Simulation summary

r²SCAN+rVV10 gives tetragonal PbGe₅ (P4̄m2, #115) an energy of formation of 0.1 eV per atom.
HSE06 gives CsRbAu2 (P4/mmm) (remark: doubtful: it includes the strain energy of another functional's geometry) an energy of formation of -0.2 eV per atom.
r²SCAN predicts that hexagonal Mo₄ZnC₂P (P6̄m2, #187) has an energy of formation of -0.1 eV per atom.
PBEsol predicts that Cd3ZnSe4 (R3m) has an energy of formation of -0.6 eV per atom.